Calculated properties

DFT-PBEsol predicts that Zn₄Ni₅Ir (space group P4/mmm, tetragonal) has an elastic constant C33 of 229.4 GPa, an elastic constant C44 of 128.5 GPa, a Poisson's ratio (Hill average) of 0.305, a longitudinal speed of sound in a polycrystal of 5.383 km/s, a transverse speed of sound in a polycrystal of 2.850 km/s and an elastic Debye temperature of 418.5 K. DFT-r2SCAN predicts that the (110) surface of MgWRh2 (space group P4/mmm) (6.1 Å film) has a density of states within about 0.2 eV of the Fermi level of 0.622 states/eV per atom. DFT (LDA) predicts that the (11-20) surface of RuTlF6 (space group R-3m) (11.5 Å film) (remark: doubtful: it includes the strain energy of another functional's geometry) has a surface energy of 0.22 J/m2. DFT-r2SCAN gives the VTi₂Si₂Ge(010) surface (space group Cmmm, orthorhombic) (film thickness 12.8 Å) a surface energy of 1.07 J/m2. DFT-PBEsol predicts that Ag_Ti in MoTiHfSi₆ (space group P2, monoclinic) (1 of 4 replaced) has a density of states within about 0.4 eV of the Fermi level of 0.323 states/eV per atom. DFT-PBEsol predicts that InAl₅Ga₄P₄Sb₆ (space group Cm, monoclinic) has a volume of 25.7 Å³/atom. r2SCAN+D3(BJ) gives Ag₂Se₃STa₂O₁₄ (space group Pm, monoclinic) a volume of 13.7 Å³/atom. AM05 predicts that the (11-20) surface of MgSc2Au4In (space group R-3m) (9.4 Å film) (remark: doubtful: it includes the strain energy of another functional's geometry) has a surface energy of 1.29 J/m2. r2SCAN+rVV10 predicts that Co3NiSiGe (space group Pmn21) has a density of states within about 0.4 eV of the Fermi level of 0.512 states/eV per atom, a spin polarisation near the Fermi level of -26.02 % and a largest spin moment on one atom of 1.149 μB. DFT-r2SCAN gives the Co₂Fe₇(0001) surface (space group P3̄m1, trigonal) (film thickness 7.3 Å) a work function of 3.71 eV. HSE03 gives neutral Ti_Zr in a sheet of TiZr₂Te₆ (27-atom supercell) (remark: doubtful) a density of states within about 0.4 eV of the Fermi level of 0.232 states/eV per atom. DFT-r2SCAN predicts that neutral Znᵢ in Zn₄Ag₃MgBa₂ (space group P4̄m2, tetragonal) (30-atom supercell) has a largest shift of a host atom of 1.098 Å.